r²SCAN predicts that W substituting for Si at the coincidence interface of C54 TiSi2(001) with bcc Ta(110) (substituting on the most open Si site, one solute atom per 1.18 nm², matched at 6:15 surface cells, rotated by 10.7°, Ta strained by 1.6% and 0.2%, with a the shortest axis and c the longest) (remark: not checked against measurements; an idealized interface, with no sites tried inside the Ta) has a solute segregation energy, referenced to a substitutional site in bulk TiSi<sub>2</sub> (negative values favour segregation) of -0.86 eV.

r²SCAN gives TiSi<sub>2</sub> (Strukturbericht C54), (131) twin boundary, Ni on Si site (on the Si site 1.4 Å from the boundary plane, 1 solute atom per 0.73 nm², a < b < c setting) (remark: not checked against measurements) a solute segregation energy, referenced to a substitutional site in bulk TiSi<sub>2</sub> (negative values favour segregation) of -0.72 eV.

PBEsol gives the Ti→Ta substitution at the coincident-site-lattice interface of C54 TiSi<sub>2</sub>(001) and cubic 3C-SiC(111) (Si-terminated) (one solute atom per 0.59 nm², matched at 3:7 surface cells, rotated by 10.7°, SiC strained by 1.6% and 1%, with a the shortest axis and c the longest) (remark: not checked against measurements; an idealized interface, with no sites tried inside the SiC) an energy of the solute at its most stable segregation site minus that on a substitutional site in bulk TiSi<sub>2</sub> of 0.14 eV.

r²SCAN gives silicon substituted on a Ti site at the CSL interface between C54-type TiSi<sub>2</sub>(001) and N-terminated TiN(111) (1 antisite per 1.38 nm², 7:19 surface-cell coincidence, twist 4.2°, TiN strain -3.1% and -3.6%, axes set so that a < b < c) (remark: not checked against measurements; an idealized interface, with no sites tried inside the TiN) an energy of the solute at its most stable segregation site minus that on a substitutional site in bulk TiSi<sub>2</sub> of -1.94 eV.